First-principles data

| Compound | Space group | System | Method | Remark | Result | observed |
|---|---|---|---|---|---|---|
| Sn$_{7}$STe$_{6}$ | C2/m, no. 12 | - | PBEsol | - | cell volume per atom 30 Å3/atom | - |
| CsYbBr3 | Pm-3m | - | r2SCAN+SOC | 4f levels left out | calculated bandgap 5.1 eV | - |
| BaAg$_{2}$GeSe$_{3}$S | Cm, no. 8 | +0.75% biaxial strain in the (010) plane | PBEsol | - | electronic DOS in a window of about ±0.2 eV centered on the Fermi energy 0.010 states/eV per atom; strain energy 0.564 meV atom⁻¹; average in-plane normal stress (+ tensile, − compressive) 0.523 GPa | - |
| Ca$_{2}$CuWO$_{6}$ | C2/m, no. 12 | - | SevenNet-l3i5 (machine-learned potential) | - | cell volume per atom 13 Å3/atom | - |
| BaLuP$_{2}$O$_{8}$ | P$\bar{3}$m1, no. 164 | - | r2SCAN+D4 | - | cell volume per atom 16 Å3/atom | - |
| C10H14FeN4O12 | P-1 | at 4 GPa | LDA | - | highest spin moment of any atom 3.593 μB | - |
| orthorhombic ordered W<sub>0.5</sub>Mo<sub>0.5</sub>IrRu<sub>2</sub> | Amm2 | - | optB88-vdW | doubtful: it includes the strain energy of another functional's geometry | heat of formation -0.2 eV atom⁻¹ | - |
| Ga$_{2}$In$_{2}$As$_{3}$Sb | P3m1, no. 156 | - | PET-OMat-S (machine-learned potential) | - | elastic stiffness constant C$_{44}$ 22.98 GPa; isotropic Poisson ratio (VRH) 0.266; empirically estimated Vickers hardness 4.067 GPa; aggregate compressional wave velocity V$_{P}$ 4.013 km s⁻¹; aggregate shear-wave velocity V$_{S}$ 2.267 km s⁻¹; Debye temperature (elastic) 246.2 K | - |
| Y$_{4}$Ir$_{3}$Au | P4/mmm, no. 123 | - | r2SCAN | - | cell volume per atom 21 Å3/atom | - |
| Cs$_{2}$Ca$_{2}$PAs | P4mm, no. 99 | - | PBEsol | - | bulk modulus 23 GPa | - |
| CaZnOTe | P63mc | - | TM | - | electron band mass 0.26 m_0 | - |
| SrScPt$_{2}$Ga$_{2}$ | P$\bar{3}$m1, no. 164 | - | PBEsol | - | bulk modulus 86 GPa | - |
| PbO | Fm$\bar{3}$m, no. 225 | on the lattice of BaO | HSE06 | - | calculated bandgap 0.6 eV | unstrained PbO (phase not stated): band gap 2.76 eV |
| SrLi$_{2}$Se$_{2}$ | C2/c, no. 15 | - | PET-OMat-S (machine-learned potential) | - | bulk modulus 32 GPa | - |
| Sr2PtAg | R3m | - | r2SCAN+SOC | - | electronic DOS in a window of about ±0.2 eV centered on the Fermi energy 0.644 states/eV per atom | - |
| MgMoS$_{4}$ | P2/c, no. 13 | - | r2SCAN | - | calculated bandgap 0.0 eV | - |
| SrV$_{2}$O$_{6}$ | P$\bar{3}$1m, no. 162 | - | PBEsol | - | calculated E$_{g}$^dir 1.730 eV | - |
| SeF$_{6}$ | Im$\bar{3}$m, no. 229 | at 6 GPa | HSE06+D3 | - | calculated bandgap 7.0 eV | - |
| BeAs$_{2}$ | C2/c, no. 15 | at 12 GPa | HSE06 | - | calculated bandgap 0.9 eV | - |
| V$_{2}$PdAuS$_{4}$ | P$\bar{3}$1m, no. 162 | - | PBEsol | - | heat of formation -0.8 eV atom⁻¹ | - |
| Hg$_{3}$Zn$_{3}$Se$_{4}$Te$_{2}$ | P3m1, no. 156 | +3% biaxial strain in the (0001) plane, other dimensions held | Stillinger-Weber (force field) | - | strain energy 18.44 meV atom⁻¹; average in-plane normal stress (+ tensile, − compressive) 3.455 GPa | - |
| RuBi2 | Pnnm | - | r2SCAN | - | cell volume per atom 24 Å3/atom | - |
| CrIr$_{3}$ | Pm$\bar{3}$m, no. 221 | - | PBEsol | - | electronic DOS in a window of about ±0.2 eV centered on the Fermi energy 0.704 states/eV per atom; ⟨v$_{F}$⟩ 5.863 10⁵ m/s; spin polarization around the Fermi energy 40.30 %; highest spin moment of any atom 1.600 μB | - |
| Zr6PdSe2 | P-62m | at 5 GPa | r2SCAN+SOC | - | electronic DOS in a window of about ±0.2 eV centered on the Fermi energy 0.497 states/eV per atom | - |
| TeSe$_{3}$O | P1, no. 1 | -1.5% biaxial strain in the (001) plane | r2SCAN | - | calculated bandgap 1.2 eV | - |
| Hf$_{2}$Zr$_{2}$S$_{5}$Se$_{3}$ | Pm, no. 6 | - | r2SCAN+D3(BJ) | - | d$_{min}$(S–first shell) 2.531 Å; distance from S to its farthest first-shell neighbor 2.570 Å | - |
| CsY$_{2}$TlTe$_{4}$ | P$\bar{6}$m2, no. 187 | - | HSE06 | - | calculated bandgap 1.7 eV | - |
| Li$_{2}$MnSiSe$_{4}$ | I$\bar{4}$2m, no. 121 | +2.25% biaxial strain in the (001) plane | r2SCANh | - | calculated bandgap 2.9 eV | - |
| LaSeO | Cmce, no. 64 | - | AM05 | doubtful: it includes the strain energy of another functional's geometry | heat of formation -2.6 eV atom⁻¹ | - |
| Zn$_{2}$SSe | Pmn2$_{1}$, no. 31 | - | Stillinger-Weber (force field) | - | energy per atom referenced to the Pm atomic arrangement -1.158 meV atom⁻¹ | - |
| SbRhF6 | R-3 | - | SevenNet-l3i5 (machine-learned potential) | - | cell volume per atom 16 Å3/atom | - |
| BaSrScRuO$_{6}$ | F$\bar{4}$3m, no. 216 | - | SevenNet-0 (machine-learned potential) | not the ground state; without LO-TO splitting | highest optical phonon frequency at Γ 728 cm^-1 | - |